Simulation summary

Ca₄PdO₆ (space group R3̄c), K-on-Ca substitution (6-fold site), 1/16 substitution
functional: MS-B86bl
remark: doubtful: it includes the strain energy of another functional's geometry
energy of substitution: 5.18 eV

NbW₃Si₈ (space group P4/mmm), Sb-on-Si substitution (site 4 of 4), 1/32 substitution
functional: optB88-vdW
remark: doubtful: it includes the strain energy of another functional's geometry
energy of substitution: 1.54 eV

CaZnIn₅ (space group P4/mmm), Na-on-Ca substitution, 1/4 substitution
functional: DFT-r2SCAN
energy of substitution: 1.12 eV

BaLaAgS₃ (space group Cmcm), Br-on-S substitution (5-fold site), 1/18 substitution
functional: optB88-vdW
remark: doubtful: it includes the strain energy of another functional's geometry
energy of substitution: 0.68 eV

TiAl₂ (space group P6₃/mmc), Mn-on-Ti substitution, 1/12 substitution
functional: DFT-HSE06
remark: doubtful: the cells may be in different spin or electronic states, so their differences needn't come from the stated change
energy of substitution: 1.06 eV

monoclinic Pt₃Si, Ir-on-Pt substitution (site 2 of 3), 1/24 substitution
functional: PET-OMat-S (machine-learned potential)
energy of substitution: 0.48 eV

NbVSb₄ (space group Cm), W-on-Nb substitution, 1/6 substitution
functional: DFT-PBEsol
energy of substitution: 1.43 eV

Ag₂O₃ (space group Fdd2), Cr-on-Ag substitution, 1/12 substitution
functional: TM
remark: doubtful: it includes the strain energy of another functional's geometry
energy of substitution: -4.50 eV

Nb₅Si₂P (space group Fmmm), Ge-on-Si substitution, 1/8 substitution
functional: AM05
remark: doubtful: it includes the strain energy of another functional's geometry
energy of substitution: 0.72 eV

InGa2AlSe4 (space group P3m1), Zn substituting for Al (next to 1 In and 3 Se), 1 in 6
functional: SevenNet-0+D3(BJ) (machine-learned potential)
energy of substitution: 0.51 eV

ScInGaN3 (space group P3m1), Y substituting for Sc (site 2 of 2), 1 in 6
functional: SevenNet-l3i5 (machine-learned potential)
energy of substitution: 0.56 eV

TiTaW₂Co₁₂ (space group Amm2), Zr-on-W substitution (site 1 of 2), 1/4 substitution
functional: r²SCAN+SOC
remark: doubtful: it includes the strain energy of another functional's geometry
energy of substitution: -0.41 eV